r²SCAN gives a Zn atom (bonded to 4 O; 3.42 Å from the defect) at interstitial H (charge +1; as a hydroxyl; nearest metals Zn at 2.4 Å, Zn at 2.5 Å, In at 2.6 Å, Zn at 2.6 Å and Zn at 3.0 Å) in amorphous In-Zn oxide (In:Zn = 2:1) (remark: not checked against measurements; a learned potential made the glass; without the cell's charged background, about 0.2 eV higher per unit of positive charge; with the core hole its sign may differ) an initial-state Zn 1s core-level binding energy shift relative to the Zn average in the defect-free film of -0.39 eV and an initial-state chemical shift of the Zn 1s XPS binding energy from the same atom's defect-free value of -0.01 eV.
r²SCAN gives a Zn atom (bonded to 4 O; 3.38 Å from the defect) at an O vacancy holding two H (charge +2; as one H on metal and a hydroxyl; the missing O was bonded to 2 Ga and 1 Zn; nearest metals Ga at 1.8 Å, Zn at 2.2 Å, Ga at 2.9 Å, Zn at 3.1 Å and Ga at 3.2 Å) in a-Ga-Zn-O (cation ratio Ga:Zn = 1:1) (remark: not checked against measurements; a learned potential made the glass; without the cell's charged background, about 0.2 eV higher per unit of positive charge; with the core hole its sign may differ) an initial-state Zn 1s core-level binding energy shift relative to the Zn average in the defect-free film of 0.53 eV and an initial-state chemical shift of the Zn 1s XPS binding energy from the same atom's defect-free value of 0.30 eV.
r²SCAN predicts that a Zn atom (bonded to 4 O; 3.83 Å from the defect) at an O vacancy (charge +2; the missing O was bonded to 3 Ga; nearest metals Ga at 1.6 Å, Ga at 2.1 Å, Ga at 2.7 Å, Ga at 2.7 Å and In at 3.2 Å) in melt-quenched amorphous InGaZnO4 (quench rate 3 K/ps) (remark: not checked against measurements; a learned potential made the glass; includes a lasting rearrangement of the glass; without the cell's charged background, about 0.2 eV higher per unit of positive charge; with the core hole its sign may differ) has an initial-state Zn 1s core-level binding energy shift relative to the Zn average in the defect-free film of -0.15 eV and an initial-state chemical shift of the Zn 1s XPS binding energy from the same atom's defect-free value of 0.03 eV.
r²SCAN gives a Zn atom (bonded to 4 O; 3.39 Å from the defect) at an O vacancy holding two H (charge +2; as one H on metal and a hydroxyl; the missing O was bonded to 1 In, 1 Ga and 2 Zn; nearest metals Zn at 2.0 Å, Zn at 2.0 Å, In at 2.2 Å, Ga at 2.4 Å and Zn at 3.4 Å) in a-InGaZnO (In:Ga:Zn = 1:1:2) (remark: not checked against measurements; a learned potential made the glass; without the cell's charged background, about 0.2 eV higher per unit of positive charge; with the core hole its sign may differ) an initial-state Zn 1s core-level binding energy shift relative to the Zn average in the defect-free film of 0.40 eV and an initial-state chemical shift of the Zn 1s XPS binding energy from the same atom's defect-free value of 0.26 eV.
r²SCAN predicts that a Zn atom (bonded to 4 O; 3.65 Å from the defect) at an O vacancy holding one H (charge -1; as H on metal; the missing O was bonded to 2 In and 2 Zn; nearest metals In at 2.2 Å, In at 2.3 Å, Zn at 2.4 Å, Ga at 2.9 Å and Zn at 3.0 Å) in a-InGaZnO (In:Ga:Zn = 2:1:3) (remark: not checked against measurements; a learned potential made the glass; it may ionize in a larger cell; metals trap two of the electrons, and in HSE06 such forms are almost never as stable as charge +1; without the cell's charged background, about 0.2 eV higher per unit of positive charge; with the core hole its sign may differ) has an initial-state Zn 1s core-level binding energy shift relative to the Zn average in the defect-free film of 0.27 eV and an initial-state chemical shift of the Zn 1s XPS binding energy from the same atom's defect-free value of 0.04 eV.
r²SCAN gives a Zn atom (bonded to 4 O; 2.86 Å from the defect) at an O vacancy holding one H (charge +1; as H on metal; the missing O was bonded to 2 In and 2 Zn; nearest metals Zn at 1.8 Å, In at 2.2 Å, In at 2.2 Å, Zn at 2.9 Å and Zn at 3.5 Å) in a-InGaZnO (In:Ga:Zn = 5:1:3) (remark: not checked against measurements; a learned potential made the glass; without the cell's charged background, about 0.2 eV higher per unit of positive charge; with the core hole its sign may differ) an initial-state Zn 1s core-level binding energy shift relative to the Zn average in the defect-free film of 0.28 eV and an initial-state chemical shift of the Zn 1s XPS binding energy from the same atom's defect-free value of 0.11 eV.
r²SCAN gives a Zn atom (bonded to 4 O; 3.95 Å from the defect) at an O vacancy with one H 3.7 Å away (charge -1; as H on metal; the missing O was bonded to 1 In, 1 Ga and 1 Zn; the metals nearest to the vacant site are In at 2.2 Å, In at 2.6 Å, Ga at 3.3 Å, Zn at 3.6 Å and Ga at 3.8 Å) in amorphous In-Ga-Zn oxide (In:Ga:Zn = 2:1:1) (remark: not checked against measurements; a learned potential made the glass; it may ionize in a larger cell; metals trap two of the electrons, and in HSE06 such forms are almost never as stable as charge +1; includes a lasting rearrangement of the glass; without the cell's charged background, about 0.2 eV higher per unit of positive charge; with the core hole its sign may differ) an initial-state Zn 1s core-level binding energy shift relative to the Zn average in the defect-free film of -0.17 eV and an initial-state chemical shift of the Zn 1s XPS binding energy from the same atom's defect-free value of -0.11 eV.
r²SCAN gives a Zn atom (bonded to 4 O; 2.05 Å from the defect) at an O vacancy (charge +2; the missing O was bonded to 1 Ga and 3 Zn; nearest metals Zn at 2.0 Å, Zn at 2.0 Å, Ga at 2.2 Å, Zn at 2.8 Å and Ga at 3.0 Å) in a-InGaZnO (In:Ga:Zn = 1:3:6) (remark: not checked against measurements; a learned potential made the glass; includes a lasting rearrangement of the glass; without the cell's charged background, about 0.2 eV higher per unit of positive charge; with the core hole its sign may differ) an initial-state Zn 1s core-level binding energy shift relative to the Zn average in the defect-free film of 0.34 eV and an initial-state chemical shift of the Zn 1s XPS binding energy from the same atom's defect-free value of 0.05 eV.
r²SCAN gives a Zn atom (bonded to 5 O; 3.99 Å from the defect) at an O vacancy (charge 0; the missing O was bonded to 2 Ga and 1 Zn; nearest metals Ga at 1.5 Å, Ga at 1.5 Å, Zn at 2.0 Å, Ga at 2.9 Å and Zn at 3.5 Å) in amorphous In-Ga-Zn oxide (In:Ga:Zn = 1:3:2) (remark: not checked against measurements; a learned potential made the glass; with the core hole its sign may differ) an initial-state Zn 1s core-level binding energy shift relative to the Zn average in the defect-free film of -0.01 eV and an initial-state chemical shift of the Zn 1s XPS binding energy from the same atom's defect-free value of 0.06 eV.
r²SCAN gives a Zn atom (bonded to 4 O; 3.07 Å from the defect) at interstitial H (charge -1; as a hydroxyl; nearest metals Zn at 2.2 Å, In at 2.5 Å, Zn at 2.5 Å, Zn at 2.6 Å and Zn at 2.7 Å) in a-In-Zn-O (cation ratio In:Zn = 1:2) (remark: not checked against measurements; a learned potential made the glass; it may ionize in a larger cell; metals trap two of the electrons, and in HSE06 such forms are almost never as stable as charge +1; includes a lasting rearrangement of the glass; without the cell's charged background, about 0.2 eV higher per unit of positive charge; with the core hole its sign may differ) an initial-state Zn 1s core-level binding energy shift relative to the Zn average in the defect-free film of 0.06 eV and an initial-state chemical shift of the Zn 1s XPS binding energy from the same atom's defect-free value of -0.10 eV.
r²SCAN gives a Zn atom (bonded to 4 O; 3.76 Å from the defect) at an O vacancy holding one H (charge +1; as H on metal; the missing O was bonded to 4 Zn; nearest metals Zn at 1.6 Å, Zn at 2.0 Å, Zn at 2.1 Å, Zn at 2.9 Å and Zn at 3.5 Å) in a-Ga-Zn-O (cation ratio Ga:Zn = 1:5) (remark: not checked against measurements; a learned potential made the glass; without the cell's charged background, about 0.2 eV higher per unit of positive charge; with the core hole its sign may differ) an initial-state Zn 1s core-level binding energy shift relative to the Zn average in the defect-free film of -0.16 eV and an initial-state chemical shift of the Zn 1s XPS binding energy from the same atom's defect-free value of -0.09 eV.
r²SCAN gives a Zn atom (bonded to 4 O; 2.57 Å from the defect) at interstitial H (charge -1; as a hydroxyl; nearest metals Ga at 2.4 Å, In at 2.4 Å, Ga at 2.5 Å, Zn at 2.6 Å and Ga at 2.7 Å) in a-InGaZnO (In:Ga:Zn = 1:4:1) (remark: not checked against measurements; a learned potential made the glass; metals trap two of the electrons, and in HSE06 such forms are almost never as stable as charge +1; without the cell's charged background, about 0.2 eV higher per unit of positive charge; with the core hole its sign may differ) an initial-state Zn 1s core-level binding energy shift relative to the Zn average in the defect-free film of -0.31 eV and an initial-state chemical shift of the Zn 1s XPS binding energy from the same atom's defect-free value of -0.67 eV.
r²SCAN gives a Zn atom (bonded to 5 O; to 4 O without the defect; 2.87 Å from the defect) at interstitial H (charge +1; as a hydroxyl; nearest metals Ga at 2.4 Å, Ga at 2.5 Å, Zn at 2.9 Å, In at 3.1 Å and Ga at 3.2 Å) in amorphous In-Ga-Zn oxide (In:Ga:Zn = 1:2:1) (remark: not checked against measurements; a learned potential made the glass; without the cell's charged background, about 0.2 eV higher per unit of positive charge; with the core hole its sign may differ) an initial-state Zn 1s core-level binding energy shift relative to the Zn average in the defect-free film of 0.30 eV and an initial-state chemical shift of the Zn 1s XPS binding energy from the same atom's defect-free value of -0.30 eV.
r²SCAN gives a Zn atom (bonded to 4 O; 3.57 Å from the defect) at an O vacancy (charge 0; the missing O was bonded to 1 Ga and 2 Zn; nearest metals Zn at 1.3 Å, Ga at 1.6 Å, Zn at 1.7 Å, Zn at 3.4 Å and Ga at 3.5 Å) in a-Ga-Zn-O (cation ratio Ga:Zn = 1:2) (remark: not checked against measurements; a learned potential made the glass; with the core hole its sign may differ) an initial-state Zn 1s core-level binding energy shift relative to the Zn average in the defect-free film of -0.42 eV and an initial-state chemical shift of the Zn 1s XPS binding energy from the same atom's defect-free value of -0.26 eV.
r²SCAN predicts that a Zn atom (neighbours O at 1.91, 2.02, 2.16 and 2.16 Å; H at 1.73 Å; nearest metal In at 2.98 Å; 1.73 Å from the defect) at an O vacancy with one H 3.6 Å away (charge -1; as H on metal; the missing O was bonded to 2 In, 1 Ga and 1 Zn; the metals nearest to the vacant site are Zn at 1.8 Å, In at 1.8 Å, Zn at 2.5 Å, In at 2.7 Å and In at 3.5 Å) in amorphous In-Ga-Zn oxide (In:Ga:Zn = 4:1:1) (remark: not checked against measurements; a learned potential made the glass; it may ionize in a larger cell; metals trap two of the electrons, and in HSE06 such forms are almost never as stable as charge +1; without the cell's charged background, about 0.2 eV higher per unit of positive charge; with the core hole its sign may differ) has an initial-state Zn 1s core-level binding energy shift relative to the Zn average in the defect-free film of 0.25 eV and an initial-state chemical shift of the Zn 1s XPS binding energy from the same atom's defect-free value of 0.37 eV.
r²SCAN predicts that a Zn atom (bonded to 4 O; 3.85 Å from the defect) at an O vacancy (charge +2; the missing O was bonded to 4 Zn; nearest metals Zn at 1.8 Å, Zn at 1.9 Å, Zn at 2.0 Å, Zn at 2.1 Å and Zn at 3.0 Å) in a-In-Zn-O (cation ratio In:Zn = 1:3) (remark: not checked against measurements; a learned potential made the glass; without the cell's charged background, about 0.2 eV higher per unit of positive charge; with the core hole its sign may differ) has an initial-state Zn 1s core-level binding energy shift relative to the Zn average in the defect-free film of -0.16 eV and an initial-state chemical shift of the Zn 1s XPS binding energy from the same atom's defect-free value of 0.07 eV.
r²SCAN gives a Zn atom (bonded to 4 O; 3.06 Å from the defect) at interstitial H (charge +1; as a hydroxyl; nearest metals Zn at 2.4 Å, Ga at 2.4 Å, Ga at 2.5 Å, Zn at 2.6 Å and Ga at 2.7 Å) in a-Ga-Zn-O (cation ratio Ga:Zn = 2:1) (remark: not checked against measurements; a learned potential made the glass; without the cell's charged background, about 0.2 eV higher per unit of positive charge; with the core hole its sign may differ) an initial-state Zn 1s core-level binding energy shift relative to the Zn average in the defect-free film of -0.07 eV and an initial-state chemical shift of the Zn 1s XPS binding energy from the same atom's defect-free value of 0.04 eV.
r²SCAN predicts that a Zn atom (bonded to 4 O; 3.48 Å from the defect) at an O vacancy (charge +2; the missing O was bonded to 1 In and 3 Zn; nearest metals Zn at 2.2 Å, In at 2.3 Å, Zn at 2.3 Å, Zn at 2.5 Å and Zn at 3.3 Å) in a-In-Zn-O (cation ratio In:Zn = 1:5) (remark: not checked against measurements; a learned potential made the glass; without the cell's charged background, about 0.2 eV higher per unit of positive charge; with the core hole its sign may differ) has an initial-state Zn 1s core-level binding energy shift relative to the Zn average in the defect-free film of -0.03 eV and an initial-state chemical shift of the Zn 1s XPS binding energy from the same atom's defect-free value of 0.16 eV.
r²SCAN predicts that a Zn atom (bonded to 3 O; to 4 O without the defect; 3.95 Å from the defect) at interstitial H (charge -1; as a hydroxyl; nearest metals Zn at 2.6 Å, In at 2.7 Å, Ga at 2.8 Å, In at 2.9 Å and In at 2.9 Å) in a-InGaZnO (In:Ga:Zn = 5:1:6) (remark: not checked against measurements; a learned potential made the glass; it may ionize in a larger cell; metals trap two of the electrons, and in HSE06 such forms are almost never as stable as charge +1; without the cell's charged background, about 0.2 eV higher per unit of positive charge; with the core hole its sign may differ) has an initial-state Zn 1s core-level binding energy shift relative to the Zn average in the defect-free film of 0.71 eV and an initial-state chemical shift of the Zn 1s XPS binding energy from the same atom's defect-free value of 0.27 eV.
r²SCAN predicts that a Zn atom (with a share of the trapped electrons; neighbours O at 1.91, 2.03, 2.18 and 2.34 Å; nearest metal Zn at 2.44 Å; 2.59 Å from the defect) at interstitial H (charge -1; as a hydroxyl; nearest metals Zn at 2.6 Å, In at 2.6 Å, In at 2.9 Å, In at 2.9 Å and In at 3.0 Å) in a-InGaZnO (In:Ga:Zn = 2:1:2) (remark: not checked against measurements; a learned potential made the glass; it may ionize in a larger cell; metals trap two of the electrons, and in HSE06 such forms are almost never as stable as charge +1; without the cell's charged background, about 0.2 eV higher per unit of positive charge; with the core hole its sign may differ) has an initial-state Zn 1s core-level binding energy shift relative to the Zn average in the defect-free film of 0.33 eV and an initial-state chemical shift of the Zn 1s XPS binding energy from the same atom's defect-free value of 0.23 eV.
r²SCAN predicts that a Zn atom (bonded to 4 O; 3.06 Å from the defect) at interstitial H (charge -1; as a hydroxyl; nearest metals Zn at 2.4 Å, Zn at 2.5 Å, Zn at 2.8 Å, Zn at 2.8 Å and Zn at 2.8 Å) in a-In-Zn-O (cation ratio In:Zn = 1:1) (remark: not checked against measurements; a learned potential made the glass; it may ionize in a larger cell; metals trap two of the electrons, and in HSE06 such forms are almost never as stable as charge +1; without the cell's charged background, about 0.2 eV higher per unit of positive charge; with the core hole its sign may differ) has an initial-state Zn 1s core-level binding energy shift relative to the Zn average in the defect-free film of -0.12 eV and an initial-state chemical shift of the Zn 1s XPS binding energy from the same atom's defect-free value of -0.16 eV.
r²SCAN gives a Zn atom (bonded to 4 O; 2.80 Å from the defect) at interstitial H (charge -1; as a hydroxyl; nearest metals Ga at 2.4 Å, Ga at 2.6 Å, Ga at 2.6 Å, Zn at 2.7 Å and Zn at 2.8 Å) in a-InGaZnO (In:Ga:Zn = 1:1:4) (remark: not checked against measurements; a learned potential made the glass; it may ionize in a larger cell; metals trap two of the electrons, and in HSE06 such forms are almost never as stable as charge +1; includes a lasting rearrangement of the glass; without the cell's charged background, about 0.2 eV higher per unit of positive charge; with the core hole its sign may differ) an initial-state Zn 1s core-level binding energy shift relative to the Zn average in the defect-free film of 0.35 eV and an initial-state chemical shift of the Zn 1s XPS binding energy from the same atom's defect-free value of 0.48 eV.